bare Rh(111), surface Rh atom (bonded to 9 Rh, and to W of the adsorbate; 0.2 Å above the adsorbate-free surface's top heavy atom) beside the adsorbed product of the step WF5* → WF4* + F* (earlier: WF6 dissociates at its bond to F), coverage 1.01 per nm² by r2SCAN ΔSCF on r2SCAN+rVV10 geometries (remark: its lab check passed, but had no case like this; the product may have lower forms) => core-level Rh 3d5/2 binding energy (from the Fermi level, calibrated to one measured line) 307.92 eV, core-level Rh 3d5/2 binding-energy shift (relative to the substrate's own line) 0.70 eV, initial-state part of the Rh 3d5/2 shift (relative to the substrate's own line) 0.21 eV, final-state (screening) part of the Rh 3d5/2 shift (relative to the substrate's own line) 0.49 eV